Calculated properties

Calculations on a surface Ta atom (bonded to 10 Ta, and to O of the adsorbate; level with the adsorbate-free surface's top heavy atom; one of 2 alike) beside reacted iPrOH (split into C3H7O (on Ta) and H (on Ta)) on bare Ta(110) (coverage 0.81 per nm²) with PBEsol ΔSCF on r2SCAN+rVV10 geometries (remark: other products may be lower) yield a Ta 4f7/2 binding energy (referenced to the Fermi level, calibrated to one measured line) of 22.02 eV and a binding energy offset of the tantalum 4f7/2 photoemission peak from the substrate's own peak of 0.46 eV.

With r2SCAN ΔSCF on r2SCAN+rVV10 geometries, we obtain for a surface Ta atom (bonded to 3 N and H, and to C of the adsorbate; level with the adsorbate-free surface's top heavy atom; one of 2 alike) beside reacted SiMe3Cl (split into C2H6Si (on Ta), CH3 (on Ta) and Cl (on Ta)) on bare θ-TaN(0001), ending in Ta (surface coverage 1.12 nm⁻²) (remark: its lab check passed, but had no case like this; the surface is metastable, as it has a lower form; its calibration, in a metal, may not carry over; other products may be lower) a Ta 4f7/2 binding energy (referenced to the Fermi level, calibrated to one measured line) of 22.70 eV.